First-principles data

The nitrogen–selenium complex (N_As–Se_As) in zinc-blende gallium monoarsenide (0 charge state, S = 1/2, symmetry close to Cs) was studied in DD-PBE0 on HSE06 geometries (remark: this charge is never the stable one; the cell is far too small for this state), where its summed spin population Σρ(As) equals 0.39 electrons, its summed spin population Σρ(Ga) equals 0.54 electrons, its summed spin population Σρ(N) equals 0.06 electrons and its summed spin population Σρ(Se) equals 0.02 electrons.